Calculated properties

Within r²SCAN, V$_4$CaS$_8$ (#8) is found to have a hull distance of 28 meV atom⁻¹, a cohesion energy of 4.73 eV atom⁻¹ and a density ρ of 3.10 g/cc.
Within r²SCAN, BaAgW2O8 (P-1) is found to have a hull distance of 40 meV atom⁻¹, a cohesion energy of 5.83 eV atom⁻¹, a density ρ of 6.71 g/cc and a formation enthalpy with spin-orbit coupling of -2.191 eV atom⁻¹.